{"formula": "adsorbed CH4 on Mo(110)", "xc": "rev-vdW-DF2", "C-H bond length within the adsorbate [Å]": 1.10}